thermal ALD of Ir on Ir(111) from Ir(C2H4)2(acac), then HCOOH (doses: 10 Pa for 2 s then 100 Pa for 10 s, with 5 s purges, acac: acetylacetonate) was studied in a mean-field microkinetic model on r2SCAN+rVV10//rev-vdW-DF2 (worse than guessing on published processes) (remark: this model missed its lab check; the model has no sink for the precursor's carbon, so any that stays limits growth; no growth of Ir, with solid C favoured; that may be false, as this functional puts deposition too far uphill; not yet steady), where its net Ir gain per ALD cycle at a substrate temperature of 100 °C equals 0.00 atoms/nm².
thermal ALD of IrSi on Si-terminated IrSi(011) (b < a < c setting) using sequential IrCl(CO)3, SiH4 and H2 pulses (doses: 10 Pa for 2 s then 100 Pa for 10 s then 100 Pa for 10 s, with 5 s purges) was studied in a mean-field microkinetic model on rev-vdW-DF2 (worse than guessing on published processes) (remark: this model missed its lab check; growth from the precursor alone may be false; the model has no sink for the precursor's carbon, so any that stays limits growth; some by-products' volatility is assumed; unlimited, CVD-like growth from an endless supply of gas, off the film's composition; the amount may depend on the film's assumed reach), where its net Ir gain per ALD cycle at a substrate temperature of 400 °C equals 78 atoms/nm² and its net Si gain per ALD cycle at a substrate temperature of 400 °C equals 130 atoms/nm².